compound  space group  case  theory  remark  result
Ta<sub>6</sub>FeSb<sub>2</sub> (tantalum iron antimonide)  P-62m  -  DFT (r2SCAN)  -  mean atomic volume 17.9 Å3/atom
Co<sub>3</sub>Ge<sub>2</sub>Si<sub>2</sub>Zr  Pm  -  hybrid DFT (HSE06)  -  near-Fermi-level density of states (DOS, window half-width ≈ 0.2 eV) 0.390 states/eV per atom
MnSeSN3Cl2  P-1  -  LAK  -  net magnetization 0.25 Bohr magnetons per atom
UCoP<sub>2</sub> (uranium cobalt phosphide)  P4/nmm  +2% uniaxial strain parallel to [001]  DFT (LDA)  doubtful  mean atomic volume 14.8 Å3/atom
TiVGe<sub>4</sub> (titanium vanadium germanide)  F222  +2.4% (001) biaxial strain  DFT-PBEsol  -  near-Fermi-level density of states (DOS, window half-width ≈ 0.2 eV) 0.477 states/eV per atom; strain energy 12.20 meV/atom; average in-plane stress (tensile positive) 5.313 GPa
Na<sub>2</sub>ZnBr<sub>4</sub> (sodium zinc bromide)  Cmmm  -  MGGAC  doubtful  hole effective mass (harmonic mean over directions) 1.357 m_e
CO2  Pnma  started as Pna21  r2SCAN0  -  theoretical bandgap energy 9.49 eV
Co-Cu compound Co<sub>3</sub>Cu<sub>5</sub>  P4mm  -  rev-vdW-DF2  -  theoretical bandgap energy 0.00 eV
Zr<sub>2</sub>WGe<sub>6</sub> (zirconium tungsten germanide)  C222  -  DFT (r2SCAN)  -  bulk elastic modulus 139 GPa
C<sub>4</sub>Si<sub>3</sub>Ta  R3m  -  SevenNet-l3i5 (machine-learned potential)  -  Voigt–Reuss–Hill shear modulus 93.63 GPa; Young's modulus (Voigt–Reuss–Hill average) 241.1 GPa; C<sub>11</sub> 353.4 GPa; C<sub>12</sub> 118.5 GPa; C<sub>13</sub> 92.03 GPa; C<sub>33</sub> 392.7 GPa
GeI<sub>4</sub>Tl<sub>2</sub>  I4/mmm  -  DFT (r2SCAN)  -  hole effective mass (harmonic mean over directions) 0.097 m_e
NaBi2NbSe6  C2/m  -  DFT (r2SCAN)  doubtful: the gap is so narrow that the bands may be inverted  hole effective mass (harmonic mean over directions) 0.683 m_e
Ag<sub>2</sub>BrCl<sub>3</sub>Cs<sub>3</sub>I  I-4m2  -  DFT-PBEsol  -  mean atomic volume 37.3 Å3/atom
CGeO<sub>4</sub>  I-4  -  DFT-PBEsol  -  electron band mass 0.64 m_e
Pd3InSn2  P63/mmc  -  BLYP  -  near-Fermi-level density of states (DOS, window half-width ≈ 0.4 eV) 0.512 states/eV per atom
Sc-Ir-Pt-Zn compound Sc<sub>4</sub>IrPt<sub>2</sub>Zn  R-3m  -  DFT-PBEsol  -  near-Fermi-level density of states (DOS, window half-width ≈ 0.2 eV) 0.575 states/eV per atom
Co-Ni-Pd compound Co<sub>4</sub>NiPd<sub>3</sub>  R-3m  -  DFT (r2SCAN)  -  formation enthalpy 0.09 eV/atom
Al<sub>2</sub>BiO<sub>8</sub>Sb  Immm  -  DFT (r2SCAN)  -  hole effective mass (harmonic mean over directions) 1.319 m_e; Voigt–Reuss–Hill shear modulus 116.8 GPa; Young's modulus (Voigt–Reuss–Hill average) 296.3 GPa; Poisson's ratio (Hill) 0.268; longitudinal sound speed in the polycrystalline material 7.441 km s⁻¹
Cu2ZnGeTe4  Ama2  +1.5% uniaxial strain along [010]  hybrid DFT (HSE06)  -  theoretical bandgap energy 0.31 eV
RhCo4Ga5  P4/mmm  -1% uniaxial strain along [001]  DFT (r2SCAN)  -  theoretical bandgap energy 0.00 eV
MnCd7SeTe7  Pmm2  -  hybrid DFT (HSE06)  -  ρ 5.515 g/cm^3; mean nearest-neighbor separation 2.784 Å; a-axis lattice constant 4.594 Å; unit cell dimension b 9.184 Å; lattice constant c 12.94 Å; avg. NN distance at the Mn site (4 neighbors) 2.715 Å
Pt-Pd-Ni compound PtPd<sub>2</sub>Ni<sub>4</sub>  R3m  spins antiparallel between neighbouring (11-20) planes  DFT-PBEsol  -  near-Fermi-level density of states (DOS, window half-width ≈ 0.4 eV) 2.070 states/eV per atom; largest local magnetic moment (spin contribution) 0.471 Bohr magnetons; energy with respect to the ferromagnetically initialized state 65.74 meV per Ni atom
Na<sub>3</sub>CrH<sub>6</sub> (sodium chromium hydride)  C2/m  -0.5% (001) biaxial strain  hybrid DFT (HSE06)  -  longest Na bond length in the first coordination shell 2.444 Å; perpendicular strain ε<sub>⊥</sub> along the (001) normal 0.355 %
Mg<sub>6</sub>MnAs<sub>2</sub> (magnesium manganese arsenide)  P3  -  DFT-PBEsol  -  formation enthalpy -0.11 eV/atom